First-principles data

- Mn3Co2RuAs3 (space group Amm2): DFT-r2SCAN ΔEf -0.3 eV/atom
- NdBi3O4Cl4 (space group Pmm2, no. 25): DFT-r2SCAN shear elastic modulus 32 GPa, E 79 GPa
- Hf4AlP(201) slab (space group P4/mcc, no. 124): DFT-r2SCAN E_surf 2.2 J m⁻²
- CrThN2 (space group Pmmn, no. 59): DFT-r2SCAN net magnetization 0.0 μB/atom
- MnFeCo2 (space group P4/mmm): r2SCAN+DMFT at 600 K with a fixed double counting relative change in ρ at one-tenth of the assumed scattering rate 7 %, thermoelectric power factor S²σ of the paramagnetic phase at 600 K from DMFT 1.1 μW/(cm K²), electronic thermal conductivity κe in the paramagnetic state at 600 K from DMFT 15.4 W/(m·K)
- benitoite-type BaSi4O9: r2SCAN0 average volume per atom 12 Å^3/atom
- Ni6ZnSb (space group Fm-3m, no. 225): DFT-r2SCAN density ρ 9.49 g cm⁻³, energy above the convex hull of competing phases 22 meV atom⁻¹, cohesive energy (E_coh) 4.10 eV/atom, D(EF) 0.56 per eV per atom
- Sc2SiS (space group I4_1/amd, no. 141): r2SCAN+rVV10 bulk modulus K 92 GPa